crystal  space group  case  method  remark  result
(010) MgCd3SSe3 surface  No. 8  t_film = 8.5 Å  HSEsol  -  calculated smallest direct gap 2.713 eV
HfTa2Nb2  -  (0001)-cut slab, film thickness ~10 Å, plane indexed on the ordered lattice, V replacing the outermost Ta atoms  HSE06  doubtful: the result may owe much to the strain of another method's geometry  work function 4.23 eV
Hf2ZrCo  No. 36  -  LDA  doubtful: it includes the strain energy of another functional's geometry  energy of mixing from Zr3Co and Hf3Co in the Cmcm structure 2.143 meV/atom
La3AlO  No. 221  neutral lanthanum vacancy, vs. pure elements, 40 atoms/cell  r2SCAN  doubtful  formation energy 1.68 eV
PtPd8Sn2  -  (001)-cut slab, film thickness ~12 Å, plane indexed on the ordered lattice, Au replacing the outermost Pd atoms  AM05  doubtful  density of states within about 0.2 eV of the Fermi level 0.571 states/eV per atom
(110) Rh8Al surface  No. 139  t_film = 22.7 Å  r²SCAN+D3(BJ)  doubtful: it includes the strain energy of another functional's geometry  surface energy 2.87 J/m2
Pb2SSe  P4/nmm  (101) surface, 12.3 Å film  r²SCAN+SOC  doubtful: this method may have relaxed the cell to another structure than the given one  ionization energy 4.64 eV
Hf2Ta2C3  R3m  neutral Ta-on-Hf antisite (3-fold site), 28-atom cell  AM05  doubtful: the average over energy may be far from the value at the Fermi level itself, and can even change the other way  density of states within about 0.4 eV of the Fermi level 0.427 states/eV per atom